Computed values

| Crystal | Symmetry | Case | Functional | Shortest bond length of Be at the dislocation core in the 0 charge state [Å] | Loewdin partial charge of the beryllium atom at the dislocation core, for overall defect charge 0 [e] | Separation between the most favourable binding site and the centre of the dislocation core in charge state 0 [Å] | Excess Voronoi volume of its most stable site in the clean dislocation core, for charge state 0 [%] |
|---|---|---|---|---|---|---|---|
| GaSb | #216 | Be_i at the Ga-terminated core of the 30° Shockley partial, Burgers vector 1/6⟨112⟩, line along ⟨110⟩, glide plane (111), core structure: glide set, with its core atoms paired along the line, one defect per 17.3 Å of line | r2SCAN meta-GGA | 2.47 | 1.30 | 3.4 | 2.2 |
| AlN | #186 | Be interstitial at a threading edge dislocation, Burgers vector 1/3⟨11-20⟩, line along [0001], glide plane (1-100), core structure: 4 ring, one defect per 10.0 Å of line | r2SCAN meta-GGA | 1.63 | 1.58 | 1.4 | 5.4 |